Calculated properties

According to r2SCAN, HfNb₂CN₂ in P3m1 (+2% equibiaxial strain in (112̄0), other strain components zero) has a density of states within about 0.2 eV of the Fermi level of 0.440 states/eV per atom, an energy relative to the unstrained cell of 18.27 meV/atom and a mean in-plane stress, positive in tension of 12.61 GPa.